[hybrid DFT (HSE06)] rhombohedral perovskite HgTiO3 (R-3c, #167): calculated band gap = 2.9 eV
[r²SCAN+rVV10] Cs2Ag2TiTe4 (C222): calculated band gap = 1.2 eV